DFT results

formula; system; functional; remark; result
amorphous Ga2O3; O atom (bonded to 3 Ga at 1.88 to 1.98 Å), defect-free, quenched sample 4; r2SCAN with semicore states; "such values missed their lab check; a learned potential made the glass"; oxygen-17 quadrupolar coupling C_Q 6.73 MHz
amorphous InGaZnO_x (In/Ga/Zn molar ratio 2/1/2); "O atom (bonded to 2 In and 2 Zn; 3.60 Å from the defect) at interstitial H (charge +1; as a hydroxyl; nearest metals Zn at 2.5 Å, Zn at 2.6 Å, In at 2.8 Å, Zn at 2.9 Å and Zn at 3.0 Å)"; r²SCAN; "such values missed their lab check; a learned potential made the glass"; "oxygen-17 quadrupolar coupling C_Q -1.83 MHz; ηQ 0.63"
amorphous InGaO_x (In/Ga = 2/1); "O atom (bonded to 3 In and 1 Ga; 2.87 Å from the defect) at an O vacancy (charge +2; the missing O was bonded to 3 In and 1 Ga; nearest metals Ga at 2.1 Å, In at 2.2 Å, In at 2.6 Å, In at 2.6 Å and Ga at 3.3 Å)"; LAK on r2SCAN geometries; "such values missed their lab check; a learned potential made the glass"; oxygen-17 quadrupolar coupling C_Q -1.42 MHz
amorphous InZnO_x (In/Zn = 1/1); O atom (bonded to 3 In and 1 Zn at 2.01 to 2.27 Å), undefected host, quenched structure no. 1; LAK on r2SCAN geometries; "such values missed their lab check; a learned potential made the glass"; oxygen-17 quadrupolar coupling C_Q 0.96 MHz
amorphous InGaZnO_x (In/Ga/Zn molar ratio 3/1/2); O atom (bonded to 1 In, 1 Ga and 2 Zn at 1.87 to 2.17 Å), undefected host, quenched structure no. 3; LAK on r2SCAN geometries; "such values missed their lab check; a learned potential made the glass"; oxygen-17 quadrupolar coupling C_Q 2.16 MHz
a-InGaZnO4 (low density, 4.75 g/cc); "O atom (bonded to 2 In and 1 Ga; 3.18 Å from the defect) at interstitial H (charge +1; as a hydroxyl; nearest metals Ga at 2.4 Å, In at 2.7 Å, Zn at 2.9 Å, In at 2.9 Å and Zn at 3.2 Å)"; HSE06 on r2SCAN geometries; "such values missed their lab check; a learned potential made the glass"; oxygen-17 quadrupolar coupling C_Q 5.47 MHz
amorphous InGaZnO_x (In/Ga/Zn molar ratio 3/1/1); "O atom (bonded to 1 In and 3 Zn; 3.60 Å from the defect) at an O vacancy holding one H (charge -1; as H on metal; the missing O was bonded to 2 In and 2 Zn; nearest metals Ga at 1.6 Å, In at 1.6 Å, Zn at 2.1 Å, Ga at 3.2 Å and Zn at 3.4 Å)"; r²SCAN; "such values missed their lab check; a learned potential made the glass; it may ionize in a larger cell; metals trap two of the electrons, and in HSE06 such forms are almost never as stable as charge +1; the sign means little, as η is near 1"; "oxygen-17 quadrupolar coupling C_Q -0.91 MHz; ηQ 0.98"
amorphous InGaZnO_x (In/Ga/Zn molar ratio 4/1/1); O atom (bonded to 3 In and 1 Ga at 1.93 to 2.20 Å), undefected host, quenched structure no. 3; HSE06 on r2SCAN geometries; "such values missed their lab check; a learned potential made the glass"; oxygen-17 quadrupolar coupling C_Q 3.20 MHz
amorphous InGaO_x (In/Ga = 3/1); "O atom (bonded to 1 In and 2 Ga; 3.04 Å from the defect) at an O vacancy holding two H (charge +2; as one H on metal and a hydroxyl; the missing O was bonded to 1 In and 2 Ga; nearest metals Ga at 1.7 Å, Ga at 2.2 Å, In at 2.4 Å, In at 3.2 Å and Ga at 3.4 Å)"; HSE06 on r2SCAN geometries; "such values missed their lab check; a learned potential made the glass; includes a lasting rearrangement of the glass"; oxygen-17 quadrupolar coupling C_Q 3.45 MHz
amorphous In2O3 (a-In2O3); "O atom (bonded to 4 In; 3.46 Å from the defect) at interstitial H (charge +1; as a hydroxyl; nearest metals In at 2.5 Å, In at 2.5 Å, In at 2.7 Å, In at 2.8 Å and In at 2.9 Å)"; LAK on r2SCAN geometries; "such values missed their lab check; a learned potential made the glass"; oxygen-17 quadrupolar coupling C_Q -3.13 MHz
amorphous In-Ga-Zn oxide (In:Ga:Zn = 2:1:1); "O atom (bonded to 2 In and 1 Ga; 2.56 Å from the defect) at an O vacancy holding two H (charge 0; as two H on metals; the missing O was bonded to 1 In, 1 Ga and 2 Zn; nearest metals In at 1.9 Å, Ga at 2.0 Å, Zn at 2.1 Å, Zn at 2.2 Å and Zn at 3.6 Å)"; LAK on r2SCAN geometries; "such values missed their lab check; a learned potential made the glass; the sign means little, as η is near 1"; oxygen-17 quadrupolar coupling C_Q 3.68 MHz
amorphous InGaZnO_x (In/Ga/Zn molar ratio 4/2/3); "O atom (bonded to 3 In; 3.93 Å from the defect) at an O vacancy holding one H (charge +1; as H on metal; the missing O was bonded to 1 In, 1 Ga and 2 Zn; nearest metals Zn at 1.9 Å, Zn at 2.0 Å, Ga at 2.9 Å, Ga at 3.0 Å and In at 3.7 Å)"; HSE06 on r2SCAN geometries; "such values missed their lab check; a learned potential made the glass; includes a lasting rearrangement of the glass"; oxygen-17 quadrupolar coupling C_Q 6.35 MHz
amorphous In-Ga-Zn oxide (In:Ga:Zn = 2:2:1); O atom (bonded to 1 In and 2 Ga at 1.88 to 2.19 Å), defect-free, quenched sample 6; r2SCAN with semicore states; "such values missed their lab check; a learned potential made the glass"; oxygen-17 quadrupolar coupling C_Q 3.54 MHz
amorphous In-Ga-Zn oxide (In:Ga:Zn = 10:1:1); "O atom (bonded to 3 In; to 3 In and 1 Zn without the defect; 2.75 Å from the defect) at an O vacancy (charge 0; the missing O was bonded to 3 In; nearest metals In at 1.8 Å, In at 2.3 Å, In at 2.3 Å, In at 3.1 Å and In at 3.6 Å)"; LAK on r2SCAN geometries; "such values missed their lab check; a learned potential made the glass; it may ionize in a larger cell"; oxygen-17 quadrupolar coupling C_Q 3.01 MHz
amorphous InGaZnO_x (In/Ga/Zn molar ratio 1/3/6); "O atom (neighbours Zn at 1.88 Å (which has 5 O), Ga at 1.89 Å (4 O), Zn at 1.92 Å (4 O); 2.42 Å from the defect) at interstitial H (charge -1; as H on metal; nearest metals Ga at 1.6 Å, Zn at 1.9 Å, Ga at 2.5 Å, Zn at 3.2 Å and Zn at 3.5 Å)"; r²SCAN; "such values missed their lab check; a learned potential made the glass; usually not the lowest form at this charge"; "oxygen-17 quadrupolar coupling C_Q 3.63 MHz; ηQ 0.07"
amorphous InGaZnO_x (In/Ga/Zn molar ratio 5/1/6); "O atom (bonded to 2 In and 1 Zn; to 2 In and 2 Zn without the defect; 2.28 Å from the defect) at an O vacancy holding one H (charge +1; as H on metal; the missing O was bonded to 1 In, 1 Ga and 1 Zn; nearest metals Zn at 1.8 Å, Ga at 2.0 Å, In at 2.7 Å, Zn at 3.3 Å and Zn at 3.4 Å)"; r²SCAN; "such values missed their lab check; a learned potential made the glass"; "oxygen-17 quadrupolar coupling C_Q 5.02 MHz; ηQ 0.62"
amorphous InGaZnO_x (In/Ga/Zn molar ratio 1/4/1); O atom (bonded to 2 Ga and 1 Zn at 1.82 to 1.96 Å), undefected host, quenched structure no. 1; HSE06 on r2SCAN geometries; "such values missed their lab check; a learned potential made the glass"; oxygen-17 quadrupolar coupling C_Q 5.60 MHz
amorphous In-Ga-Zn oxide (In:Ga:Zn = 1:1:2); "O atom (bonded to 1 In, 1 Ga and 2 Zn; 3.32 Å from the defect) at interstitial H (charge +1; as a hydroxyl; nearest metals Zn at 2.5 Å, Zn at 2.6 Å, In at 2.7 Å, In at 2.8 Å and Ga at 2.9 Å)"; LAK on r2SCAN geometries; "such values missed their lab check; a learned potential made the glass; includes a lasting rearrangement of the glass"; oxygen-17 quadrupolar coupling C_Q -2.82 MHz
amorphous InGaO_x (In/Ga = 1/1); "O atom (bonded to 2 In and 2 Ga; 3.76 Å from the defect) at interstitial H (charge -1; as H on metal; nearest metals Ga at 1.6 Å, Ga at 2.5 Å, Ga at 2.5 Å, In at 2.9 Å and Ga at 3.2 Å)"; HSE06 on r2SCAN geometries; "such values missed their lab check; a learned potential made the glass; usually not the lowest form at this charge"; oxygen-17 quadrupolar coupling C_Q -1.95 MHz
amorphous InZnO_x (In/Zn = 1/3); "O atom (bonded to 1 In and 3 Zn; 2.56 Å from the defect) at an O vacancy holding two H (charge 0; as two H on metals; the missing O was bonded to 2 In and 2 Zn; nearest metals Zn at 1.9 Å, Zn at 2.3 Å, In at 2.4 Å, In at 2.6 Å and Zn at 2.7 Å)"; r²SCAN; "such values missed their lab check; a learned potential made the glass; includes a lasting rearrangement of the glass; the sign means little, as η is near 1"; "oxygen-17 quadrupolar coupling C_Q -2.69 MHz; ηQ 0.94"
amorphous In-Ga-Zn oxide (In:Ga:Zn = 5:1:3); "O atom (neighbours In at 2.06 Å (which has 6 O), In at 2.08 Å (5 O), In at 2.09 Å (5 O), In at 2.46 Å (6 O); 3.97 Å from the defect) at interstitial H (charge -1; as H on metal; nearest metals In at 1.8 Å, In at 2.1 Å, Zn at 2.3 Å, In at 3.2 Å and In at 3.3 Å)"; r²SCAN; "such values missed their lab check; a learned potential made the glass; usually not the lowest form at this charge; includes a lasting rearrangement of the glass"; "oxygen-17 quadrupolar coupling C_Q 3.55 MHz; ηQ 0.32"
amorphous InGaZnO_x (In/Ga/Zn molar ratio 1/3/2); "O atom (bonded to 1 In and 2 Ga; 3.53 Å from the defect) at an O vacancy holding two H (charge 0; as two H on metals; the missing O was bonded to 1 Ga and 3 Zn; nearest metals Ga at 1.8 Å, Zn at 2.0 Å, Zn at 2.2 Å, Zn at 2.2 Å and Ga at 3.0 Å)"; r²SCAN; "such values missed their lab check; a learned potential made the glass"; "oxygen-17 quadrupolar coupling C_Q 5.48 MHz; ηQ 0.31"